We ran hybrid DFT (HSE06) on a monoclinic In$_{4}$AsSb$_{3}$(010) slab in No. 12 (10.4 Å film) and found that its calculated band gap is 0.00 eV.